Simulation summary

| compound | symmetry | method | result |
|---|---|---|---|
| monoclinic calcium palladium telluride (CaPd$_3$Te) | P2$_1$/m | HSE06 | computed E$_{gap}$ 0.00 eV |
| orthorhombic La-Au-Ga compound La$_2$Au$_3$Ga | Pmm2 | r2SCAN | K$_0$ 82 GPa |